{"compound": "YAcW2N6", "space_group": "C2/c", "method": "HSE06", "theoretical electronic band gap [eV]": 3.3}
{"compound": "SrCrF5", "space_group": "P212121", "method": "r2SCAN+U", "average net Bader charge per Sr atom [e]": 1.77, "average net Bader charge per Cr atom [e]": 2.05, "average net Bader charge per F atom [e]": -0.76}
{"compound": "Ba2Pt6ZnP", "space_group": "R-3m", "method": "r2SCAN", "partial DOS of Ba 5d states at EF per eV and Ba atom": 0.25, "partial DOS of Pt 5d states at EF per eV and Pt atom": 0.53, "partial DOS of Zn 3d states at EF per eV and Zn atom": 0.028, "partial DOS of P 3p states at EF per eV and P atom": 0.53}
{"compound": "Ta2Ru5Si", "space_group": "Pbam", "method": "r2SCAN", "reflectance at 450 nm [%]": 57, "reflectance at 550 nm [%]": 52, "reflectance at 633 nm [%]": 50, "reflectance at 650 nm [%]": 50}